At the r²SCAN+D3(BJ) level, orthorhombic Nb1 P2 Ta1 Ti4 (Amm2) shows a DOS near E<sub>F</sub> (about ±0.4 eV) of 0.643 states/eV per atom and an E<sub>mix</sub> (ref. Ti<sub>2</sub>TaP and Ti<sub>2</sub>NbP, both Cmcm) of 0.099 meV/atom.

At the DFT (LDA) level, the neutral Sb vacancy (VSb) (11-fold site) in orthorhombic Cs2 Sb1 (Pnma) (48-atom cell) (remark: doubtful: the result may have an error that comes from the set-up or the analysis) shows a maximum spin magnetic moment on a single atom of 0.000 μ_B.

At the DFT (r2SCAN) level, the (111) surface plane of cubic Nb (Fd-3m) (11.0 Å film) shows an average distance from each atom to its closest neighbor of 2.781 Å, a z<sub>max</sub> − z<sub>min</sub> of the slab's atomic positions of 8.671 Å and a minimum distance between any two atoms of 2.651 Å.

According to PET-OMat-S (machine-learned potential), BeTl2GeTe4 (I-42m) has a formation energy of -0.24 eV per atom.

At the hybrid DFT (HSE06) level, the neutral As vacancy (VAs) (next to 4 Al) in monoclinic Al3 As3 In1 Sb1 (Pm) (32-atom cell) shows a calculated largest energy gap near the Fermi level of 0.348 eV, a calculated E<sub>gap</sub> (HOMO-LUMO) of 0.164 eV, a total spin moment per cell of 1 μ_B and a maximum spin magnetic moment on a single atom of 0.087 μ_B.

At the DFT-PBEsol level, V substituting for Pt (next to 3 Pt and 3 Te) in mitrofanovite Pt3Te4 (R-3m) (1 in 12) shows a DOS near E<sub>F</sub> (about ±0.4 eV) of 0.384 states/eV per atom.

According to DFT (r2SCAN), monoclinic Au1 Br5 La4 (C2/m) has a lattice parameter a of 19.06 Å, a lattice parameter b of 4.233 Å, a length of lattice vector c of 8.964 Å, a crystallographic density D<sub>x</sub> of 5.463 g/cc, an average distance from each atom to its closest neighbor of 3.053 Å and a lattice angle β of the conventional cell of 104.4 degrees.

According to TM, a Si-for-In substitution (SiIn) (site 2 of 3) in triclinic Al3 As1 In3 P5 (P1) (1 in 6) (remark: doubtful) has a total spin moment per cell of 0.222 μ_B and a maximum spin magnetic moment on a single atom of 0.030 μ_B.

According to GFN1-xTB (tight binding), an O-for-Se substitution (OSe) (site 3 of 4) in 4H-NbSe<sub>2</sub> (1 in 24) (remark: doubtful: it relaxed to a cell whose proportions differ from the given one's by over 8%) has a DOS near E<sub>F</sub> (about ±0.4 eV) of 1.102 states/eV per atom.

According to DFT-PBEsol, monoclinic Ag1 In1 Se2 (P2<sub>1</sub>) has a formation energy of -0.33 eV per atom. Experimentally, Ag1 In1 Se2 (I-42d) has a formation enthalpy of -241.8 kJ/mol.

According to r²SCAN+D3(BJ)-ATM, a La-for-Y substitution (LaY) in cubic Rh1 Y1 Zn4 (F-43m) (1 in 4) has a calculated largest energy gap near the Fermi level of 0.291 eV and a calculated E<sub>gap</sub> (HOMO-LUMO) of 0.291 eV.

At the MACE-MPA-0 (machine-learned potential) level, a neutral Y-on-In antisite (YIn) (site 2 of 2) in hexagonal In6 La1 Y1 (P-6m2) (24-atom cell, from the pure elements) shows a defect formation enthalpy ΔH<sub>f</sub> of 0.09 eV.

At the DFT (r2SCAN) level, the (100) surface plane of orthorhombic Al5 Co4 Ir1 (Cmmm) (8.1 Å film) shows a γ<sub>surf</sub> of 2.35 J/m^2.

According to DFT-PBEsol, orthorhombic Pt5 W1 (Cmmm) has a formation energy of -0.22 eV per atom.

According to MACE-MPA-0 (machine-learned potential), tetragonal Fe4 Pd1 Pt4 (I4/mmm) has a G<sub>VRH</sub> of 82.27 GPa, an E<sub>VRH</sub> of 216.6 GPa, a single-crystal elastic constant C11 of 321.1 GPa, a single-crystal elastic constant C12 of 113.2 GPa, a single-crystal elastic constant C13 of 161.6 GPa and a single-crystal elastic constant C33 of 255.5 GPa.

At the DFT (r2SCAN) level, a Sn-for-vanadium substitution (Sn<sub>V</sub>) in cubic V3 W5 (Im-3m) (1 in 12) shows a lattice parameter a of 6.224 Å, an average of the 8 shortest interatomic distances from the doping site of 2.773 Å and a change in cell volume per atom of 1.555 %.

According to DSH+SOC, a Sb-for-P substitution (SbP) (site 2 of 2) in orthorhombic B1 Ga1 P2 (Pmc2<sub>1</sub>) (1 in 16) has a calculated largest energy gap near the Fermi level of 0.853 eV and a calculated E<sub>gap</sub> (HOMO-LUMO) of 0.853 eV.

According to MACE-MPA-0 (machine-learned potential), Pd5AgSn3 (P63/mcm) (remark: without LO-TO splitting) has a highest Γ-point phonon frequency of 186 cm⁻¹.

According to DFT-PBEsol, cubic Au1 Ni8 Pd15 Zn8 (F-43m) has a lattice parameter a of 11.91 Å.

According to hybrid DFT (HSE06), ScNi2Al (Fm-3m) has a calculated band gap of 0.00 eV.

At the HSE12s+SOC level, the (10-10) surface plane of rhombohedral La2 Sc1 (R32) (7.1 Å film) (remark: doubtful: it includes the strain energy of another functional's geometry) shows a γ<sub>surf</sub> of 0.81 J/m^2.

According to DD-PBE0, Se substituting for C (site 1 of 7) in 21R-SiC (R3m) (3.57% Se) has a calculated largest energy gap near the Fermi level of 0.781 eV and a calculated E<sub>gap</sub> (HOMO-LUMO) of 0.781 eV. As measured, undoped SiC (21R, R3m) has a band gap of 2.86 eV (exciton energy gap, at 4.2 or 6 K).

At the r²SCAN+D3(BJ)-ATM+SOC level, Rb incorporated on the K sublattice in MgZn2-type KAg2 (on 1 of 12 sublattice sites) shows a DOS near E<sub>F</sub> (about ±0.4 eV) of 0.291 states/eV per atom.

At the PET-OMat-S+D3(BJ) (machine-learned potential) level, triclinic Ag3 Cu1 S8 Si2 Zn2 (P1) shows a G<sub>VRH</sub> of 21.91 GPa, an E<sub>VRH</sub> of 59.69 GPa, a largest normal-mode wavenumber at the simulation cell's Brillouin-zone center of 529.2 cm⁻¹, an E<sub>mix</sub> (ref. Cu<sub>2</sub>ZnSiS<sub>4</sub> and Ag<sub>2</sub>ZnSiS<sub>4</sub>, both Pmn21) of 9.891 meV/atom, a Poisson's ratio (Hill) of 0.362 and a longitudinal acoustic velocity (polycrystalline average) of 4.806 km s⁻¹.